Computed values

Compound  System  Theory  Remark  Lu-site ECoN  Maximum Lu displacement from the ideal position [Å]  Maximum O displacement from the ideal position [Å]
perovskite LaLuO3  (111) film at -2% biaxial strain, space group P21/c  r2SCAN+rVV10  not checked against measurements  6  0.00  0.73